First-principles data

Crystal; Case; Theory; Remark; Result
Cl-terminated Si(001)-2×1 (except at the reaction site); reaction Si3H8(g) → SiH(SiH3)2* + H* (dissociative adsorption) at the two atoms of one dimer (bare Si and bare Si), 2.36 nm² cell; rev-vdW-DF2//r2SCAN+rVV10; r2SCAN+rVV10 missed its lab check on barriers; "activation barrier (from the adsorbed state) 0.25 eV; transition-state energy (relative to the separated reactants) -0.55 eV; reverse barrier 1.85 eV; overall barrier (largest rise from any state to a later one) 0.25 eV"
Si(001)-(2×1):H surface, apart from the reacting sites; reaction B2H6(g) → BH3* + BH3(g) (dissociative adsorption) at the two atoms of one dimer (bare Ge and bare Ge), 2.36 nm² cell; HSE06-D3(BJ)//r2SCAN+rVV10; "r2SCAN+rVV10 missed its lab check on barriers; the products lie above the transition state; the saddle covers only part of the step"; "activation barrier (from the adsorbed state) 0.48 eV; transition-state energy (relative to the separated reactants) 0.06 eV; overall barrier (largest rise from any state to a later one, desorption included) 0.95 eV"
amorphous HfO2 with 6.7 OH per nm², carrying the product of O-H* + Ru(EtCp)2 → O-Ru(EtCp)* + EtCpH; reaction Ru(EtCp)* + H2 → RuH(EtCp)* + H* (with that H on an atom that held the fragment), 1.19 nm² cell; r2SCAN+rVV10; "not checked against measurements; one patch of a glass that a learned potential made; the adsorbed molecule has a nearly broken bond; the reference surface relaxed to a lower form"; activation barrier (from the adsorbed state) 0.76 eV
alpha-cristobalite SiO2 (101) surface, single silanol coverage 4.9 /nm²; "reaction O-Hf(NEt2)3* + H2S → O-Hf(NEt2)2(SH)* + HNEt2 (co-reactant's ligand exchange; following O-H* + Hf(NEt2)4 → O-Hf(NEt2)3* + HNEt2; the grafted Hf is bonded to one O and one OH of the surface), 1.63 nm² cell"; r2SCAN+rVV10; "this method missed its lab check on barriers; a higher saddle may lie on the way; a lower path may exist"; "activation barrier (from the adsorbed state) 0.82 eV; transition-state energy (relative to the separated reactants) 0.35 eV; reverse barrier (from the adsorbed products) 1.08 eV"